{"formula": "Ni8N", "sg": "Fm-3m, #225", "case": "ferromagnetic (111) planes stacked antiferromagnetically", "xc": "r2SCAN", "mean density of states in a window of roughly ±0.2 eV centred on EF [states/eV per atom]": 1.227, "largest atomic spin magnetic moment [Bohr magnetons]": 0.777}
{"formula": "Ba2CaNbS6", "sg": "C2/m, #12", "case": "pressurized to 4 GPa", "xc": "HSE06", "mean density of states in a window of roughly ±0.2 eV centred on EF [states/eV per atom]": 0.255}
{"formula": "Ta4Ti5", "sg": "I4/mmm, #139", "xc": "WC", "mean density of states in a window of roughly ±0.2 eV centred on EF [states/eV per atom]": 1.907}
{"formula": "Hf4RuRh", "sg": "P4/mmm, #123", "xc": "SCAN", "mean density of states in a window of roughly ±0.2 eV centred on EF [states/eV per atom]": 0.707}
{"formula": "L10 NiFe", "sg": "P4/mmm", "case": "+2.25% shear strain between [001] and [100]", "xc": "SCAN+rVV10", "mean density of states in a window of roughly ±0.2 eV centred on EF [states/eV per atom]": 0.574, "Fermi velocity averaged over the Fermi surface [10⁵ m/s]": 5.467, "DOS spin polarization near EF [%]": -54.17, "largest atomic spin magnetic moment [Bohr magnetons]": 2.864, "ΔE vs. the undeformed cell [meV per atom]": 2.002, "shear stress τ [GPa]": 2.819, "expt.": "unstrained Fe0.5Ni0.5 (alloy, Fm-3m): ordered moment = 2.54 μB (single crystal, for Fe, 300 K, disordered, neutron scattering)"}
{"formula": "PtPdAgGa", "sg": "P4mm, #99", "xc": "r2SCAN", "mean density of states in a window of roughly ±0.2 eV centred on EF [states/eV per atom]": 0.251, "Fermi velocity averaged over the Fermi surface [10⁵ m/s]": 9.437, "modulus of rigidity (Hill average) [GPa]": 51.08, "modulus of elasticity (Hill average) [GPa]": 138.4, "second-order elastic constant C11 [GPa]": 237.2, "second-order elastic constant C12 [GPa]": 110.9}
{"formula": "Mg3Pd4Cd2", "sg": "P-3m1, #164", "case": "cell parameters taken from Mg3Pd4In2", "xc": "HSE06", "mean density of states in a window of roughly ±0.2 eV centred on EF [states/eV per atom]": 0.292}
{"formula": "WGe2", "sg": "P6222", "xc": "r2SCAN", "mean density of states in a window of roughly ±0.2 eV centred on EF [states/eV per atom]": 0.221}
{"formula": "NbWGe2Si2", "sg": "C2/m, #12", "case": "+1.6% (001) biaxial strain", "xc": "LDA", "mean density of states in a window of roughly ±0.2 eV centred on EF [states/eV per atom]": 0.260, "ΔE vs. the undeformed cell [meV per atom]": 9.129, "avg. in-plane stress (+ = tension) [GPa]": 6.276}
{"formula": "LaTa2Ge2", "sg": "I4/mmm, #139", "case": "-0.75% (100) biaxial strain", "xc": "TASK", "mean density of states in a window of roughly ±0.2 eV centred on EF [states/eV per atom]": 0.260}
{"formula": "PtPd3Ge4", "sg": "Pm, #6", "case": "shear strain of +1.12% between the [100] and [010] directions", "xc": "PBEsol", "mean density of states in a window of roughly ±0.2 eV centred on EF [states/eV per atom]": 0.257, "ΔE vs. the undeformed cell [meV per atom]": 0.499, "shear stress τ [GPa]": 0.895}
{"formula": "Hf2S3Se", "sg": "Fmm2", "case": "at 12 GPa", "xc": "r2SCAN+D3(BJ)", "mean density of states in a window of roughly ±0.2 eV centred on EF [states/eV per atom]": 0.397}
{"formula": "BaPbTa2Se6", "sg": "P4/mmm, #123", "xc": "r2SCAN+rVV10", "remark": "doubtful", "mean density of states in a window of roughly ±0.2 eV centred on EF [states/eV per atom]": 0.371}
{"formula": "B2 TiRu", "sg": "Pm-3m, #221", "xc": "SCAN", "mean density of states in a window of roughly ±0.2 eV centred on EF [states/eV per atom]": 0.207, "Fermi velocity averaged over the Fermi surface [10⁵ m/s]": 7.586}
{"formula": "Li6LaSc", "sg": "P4/mmm, #123", "xc": "WC", "mean density of states in a window of roughly ±0.2 eV centred on EF [states/eV per atom]": 1.207}
{"formula": "monoclinic vanadium(IV) telluride", "case": "+1% (010) biaxial strain", "xc": "vdW-DF-cx", "mean density of states in a window of roughly ±0.2 eV centred on EF [states/eV per atom]": 0.614}
{"formula": "AlB2-type titanium diboride", "sg": "P6/mmm, #191", "case": "shear strain of +3.38% between the [1-100] and [11-20] directions", "xc": "PBEsol", "mean density of states in a window of roughly ±0.2 eV centred on EF [states/eV per atom]": 0.127, "ΔE vs. the undeformed cell [meV per atom]": 9.046, "shear stress τ [GPa]": 10.23}
{"formula": "Nb5Te2", "sg": "I4/mmm, #139", "case": "+1% (001) biaxial strain", "xc": "rev-vdW-DF2", "mean density of states in a window of roughly ±0.2 eV centred on EF [states/eV per atom]": 0.869, "avg. in-plane stress (+ = tension) [GPa]": 2.354}
{"formula": "PdAu5Ni4", "sg": "Cmmm, #65", "xc": "r2SCAN+rVV10", "mean density of states in a window of roughly ±0.2 eV centred on EF [states/eV per atom]": 0.943, "DOS spin polarization near EF [%]": -66.90, "largest atomic spin magnetic moment [Bohr magnetons]": 0.702}
{"formula": "GeSb3", "sg": "R-3m, #166", "case": "cell parameters taken from SnSb3", "xc": "r2SCAN", "mean density of states in a window of roughly ±0.2 eV centred on EF [states/eV per atom]": 0.436}
{"formula": "Ba2IrO4", "sg": "I4/mmm, #139", "case": "(100) biaxial strain, ε∥ = +1.6%, ε⊥ = 0", "xc": "rVV10", "mean density of states in a window of roughly ±0.2 eV centred on EF [states/eV per atom]": 0.556}
{"formula": "CaScSb2", "sg": "I4/mmm, #139", "case": "(001) biaxial strain, ε∥ = +3.6%, ε⊥ = 0", "xc": "LDA", "mean density of states in a window of roughly ±0.2 eV centred on EF [states/eV per atom]": 0.703, "ΔE vs. the undeformed cell [meV per atom]": 21.66, "avg. in-plane stress (+ = tension) [GPa]": 3.392}
{"formula": "Ni2Pd2Sn3", "sg": "Amm2, #38", "xc": "vdW-DF2", "remark": "doubtful: it relaxed to a cell whose proportions differ from the given one's by over 8%", "mean density of states in a window of roughly ±0.2 eV centred on EF [states/eV per atom]": 0.573}
{"formula": "La2Pd2Tl", "sg": "P4/mbm, #127", "xc": "r2SCAN", "remark": "doubtful", "mean density of states in a window of roughly ±0.2 eV centred on EF [states/eV per atom]": 0.511}
{"formula": "CaCuFeGe2", "sg": "I-4m2, #119", "case": "+2.4% (001) biaxial strain", "xc": "PBEsol", "remark": "not the ground state", "mean density of states in a window of roughly ±0.2 eV centred on EF [states/eV per atom]": 0.650, "DOS spin polarization near EF [%]": -32.23, "largest atomic spin magnetic moment [Bohr magnetons]": 2.063, "ΔE vs. the undeformed cell [meV per atom]": 6.402, "avg. in-plane stress (+ = tension) [GPa]": 2.722}
{"formula": "CrPd2Ag", "sg": "P4/mmm, #123", "xc": "PBEsol", "mean density of states in a window of roughly ±0.2 eV centred on EF [states/eV per atom]": 0.808, "Fermi velocity averaged over the Fermi surface [10⁵ m/s]": 3.128, "DOS spin polarization near EF [%]": 72.43, "modulus of rigidity (Hill average) [GPa]": 71.30, "modulus of elasticity (Hill average) [GPa]": 186.4, "second-order elastic constant C11 [GPa]": 228.7}
{"formula": "Ti2V2CN3", "sg": "Cmmm", "case": "+3.6% uniaxial strain along [001]", "xc": "PBEsol", "mean density of states in a window of roughly ±0.2 eV centred on EF [states/eV per atom]": 0.504, "ΔE vs. the undeformed cell [meV per atom]": 15.76, "longitudinal stress in uniaxial tension (+) or compression (−) [GPa]": 15.62}
{"formula": "NiPtAl2", "sg": "P4/mmm", "xc": "PBEsol", "mean density of states in a window of roughly ±0.2 eV centred on EF [states/eV per atom]": 0.415, "Fermi velocity averaged over the Fermi surface [10⁵ m/s]": 6.588}
{"formula": "Sc2AsTe", "sg": "R-3m", "case": "+1% uniaxial strain along [11-20]", "xc": "LDA", "mean density of states in a window of roughly ±0.2 eV centred on EF [states/eV per atom]": 0.452, "Fermi velocity averaged over the Fermi surface [10⁵ m/s]": 4.816, "ΔE vs. the undeformed cell [meV per atom]": 0.806, "longitudinal stress in uniaxial tension (+) or compression (−) [GPa]": 1.129}
{"formula": "iron trihydride (FeH3)", "sg": "Pm-3m, #221", "xc": "WC", "mean density of states in a window of roughly ±0.2 eV centred on EF [states/eV per atom]": 0.459, "Fermi velocity averaged over the Fermi surface [10⁵ m/s]": 3.557, "DOS spin polarization near EF [%]": -62.34, "modulus of rigidity (Hill average) [GPa]": 140.5, "modulus of elasticity (Hill average) [GPa]": 349.3, "second-order elastic constant C11 [GPa]": 464.6}
{"formula": "W2HfVN4", "sg": "R3m, #160", "xc": "PBEsol", "mean density of states in a window of roughly ±0.2 eV centred on EF [states/eV per atom]": 0.438, "DOS spin polarization near EF [%]": 14.72, "largest atomic spin magnetic moment [Bohr magnetons]": 0.674}
{"formula": "TiGa7", "sg": "Fm-3m, #225", "case": "cell parameters taken from TiAl7", "xc": "HSE06", "mean density of states in a window of roughly ±0.2 eV centred on EF [states/eV per atom]": 0.443}